formula & case & theory & remark & quadrupole coupling C_Q of ¹⁷O [MHz] & field-gradient asymmetry η \\
\hline
amorphous InGaZnO4 of low density (5.53 g/cm³) & O atom (bonded to 1 In, 1 Ga and 2 Zn; 3.44 Å from the defect) at an O vacancy holding two H (charge +2; as one H on metal and a hydroxyl; the missing O was bonded to 4 In; nearest metals In at 2.3 Å, In at 2.3 Å, In at 2.3 Å, In at 2.6 Å and Ga at 3.6 Å) & DFT (r2SCAN) & such values missed their lab check; a learned potential made the glass & 2.86 & 0.12 \\